Computed values

Compound; Symmetry; Functional; Result
Ba2 Ga1 In4 Mg3; P4̄m2, #115; r2SCAN meta-GGA; "Re εr at 633 nm wavelength -2.6; imaginary relative permittivity (2nk) at 633 nm 20"
Co1 Mn1 O8 P2; P2₁/m, #11; r2SCAN+U; "modulus of elasticity in shear 48.1 GPa; E-modulus 116 GPa; Poisson's ratio 0.21; crystallographic density Dx 3.77 g cm⁻³; bulk modulus B 66.6 GPa; universal elastic anisotropy (AU) 0.94"
Br5 Mg1 Na1 Rb2; Cmc2₁, #36; r2SCAN+rVV10; "average Bader volume of Rb 28.2 Å³; average Bader volume of Na 10.2 Å³; average Bader volume of Mg 6.3 Å³; average Bader volume of Br 42.6 Å³"
Mn5 Rh1 Ti6; Immm, #71; r2SCAN meta-GGA; volume 13.7 Å³/atom
C₁₂H₁₀Cl₂N₂; P1̄, #2; r2SCAN+rVV10; "m*_DOS (electrons) 8.6 m_e; effective density of states in the conduction band at 300 K 6.3e+20 per cm³; splitting between the lowest and second-lowest conduction bands 0.18 eV; hole eff. mass 5.7 m_e; hole DOS mass mdh 7.8 m_e; VB effective density of states at 300 K 5.5e+20 per cm³"
As2 Fe1 K3 O6; P3̄m1, #164; r2SCAN+U shifted to the HSE06 gap; "ordinary refractive index at 589 nm 2.12; c-axis refractive index at 589 nm 1.96"
Mn5O8; C2/m; r2SCAN+U; compression modulus 86 GPa
W3NiB3; Cmcm; r2SCAN meta-GGA; calculated electronic band gap 0.00 eV